With r2SCAN+U, we obtain for Fe2SiO4 (P21/m) a magnetic moment of 0.00 μB per atom.
Calculations on Mg<sub>7</sub>O<sub>8</sub>H<sub>2</sub> (#139) with DFT (r2SCAN) yield a formation energy of -2.56 eV per atom.
Calculations on SnPdTl<sub>2</sub>Se<sub>4</sub> (#140) with DFT (r2SCAN) yield a density of 7.04 g/cm³, an energy above competing phases of 10 meV/atom and a cohesive energy of 3.17 eV/atom.
Calculations on K2Mn3S4 (Ibam) with DFT-PBE yield a volume of 22.8 Å³ per atom.
Calculations on RaRb<sub>2</sub>F<sub>4</sub> (#55) with DFT (r2SCAN) yield a density of 5.01 g/cm³, an energy above competing phases of 56 meV/atom and a cohesive energy of 4.25 eV/atom.
With hybrid DFT (HSE06), we obtain for ordered Mg<sub>0.2</sub>Hg<sub>0.8</sub>Te (#119) a theoretical least direct gap of 0.44 eV, a density of 6.94 g/cm³ and an energy above competing phases of 3 meV/atom.
Calculations on Ni<sub>2</sub>NaRbF<sub>6</sub> (#99) with r2SCAN+U yield a theoretical least direct gap of 5.08 eV.
Calculations on Zn2CrO4 (I-42d) with r2SCAN+U yield a largest atomic moment of 1.54 μB, a magnetisation of 0.00 T and a lead of parallel spins over the best other order of -1 meV per magnetic atom.
Calculations on Th4VS5 (R-3m) with DFT (r2SCAN) yield a magnetic moment of 0.21 μB per atom.
With DD-r2SCANH with spin-orbit coupling, we obtain for ScBr<sub>3</sub> (#148) an excess of the least direct gap over the band gap by DD-r2SCANH of 0.31 eV.
Calculations on RhLu<sub>3</sub>O<sub>6</sub> (#148) with r2SCAN+rVV10 yield a volume of 12.9 Å³ per atom.
With r2SCAN+U, we obtain for Co<sub>2</sub>CuLi<sub>2</sub>O<sub>6</sub> (#12) a largest atomic moment of 0.48 μB, a magnetisation of 0.00 T and a lead of parallel spins over the best other order of -2 meV per magnetic atom.
Calculations on cuprite Cu<sub>2</sub>O with DFT-PBE yield a density of 5.98 g/cm³, an energy above competing phases of -13 meV/atom and a cohesive energy of 3.78 eV/atom. As measured, it has a density of 6 g/cm³ (293 to 298 K) and a cohesive energy of 1094.4 kJ/mol (298.15 K, atomisation enthalpy at 298 K).
Calculations on PdHgRb<sub>2</sub>Cl<sub>6</sub> (#139) with r2SCAN+rVV10 yield a density of 4.12 g/cm³, an energy above competing phases of 21 meV/atom and a cohesive energy of 2.89 eV/atom.
Calculations on Mn<sub>3</sub>O<sub>4</sub> (#141) with hybrid DFT (HSE06) yield a theoretical band gap of 2.93 eV.
Calculations on CuBr (Fm-3m) with DFT (r2SCAN) yield a magnetic moment of 0.00 μB per atom.